At the DFT (r2SCAN) level, LiAlMo2O8 (No. 2) shows a bulk over shear modulus of 1.81, a longitudinal sound speed of 5.62 km/s, a transverse sound speed of 3.17 km/s, a mean sound speed of 3.52 km/s, a Debye temperature of 452 K and a minimum lattice thermal conductivity of 1.2 W/(m K).

According to DFT (r2SCAN), Y5Pd4Zn (No. 123) (remark: metallic, and in good metals electrons carry most of the heat) has a bulk over shear modulus of 2.74, a longitudinal sound speed of 4.28 km/s, a transverse sound speed of 2.12 km/s, a mean sound speed of 2.38 km/s, a Debye temperature of 255 K and a minimum lattice thermal conductivity of 0.61 W/(m K).

According to DFT (r2SCAN), ordered Hf0.5Zr0.5As (No. 164) (remark: metallic, and in good metals electrons carry most of the heat) has a bulk over shear modulus of 1.82, a longitudinal sound speed of 5.10 km/s, a transverse sound speed of 2.87 km/s, a mean sound speed of 3.20 km/s, a Debye temperature of 350 K and a minimum lattice thermal conductivity of 0.82 W/(m K).

At the DFT (r2SCAN) level, MgPdPtCu (No. 216) (remark: metallic, and in good metals electrons carry most of the heat) shows a bulk over shear modulus of 2.85, a longitudinal sound speed of 4.46 km/s, a transverse sound speed of 2.18 km/s, a mean sound speed of 2.45 km/s, a Debye temperature of 301 K and a minimum lattice thermal conductivity of 0.83 W/(m K).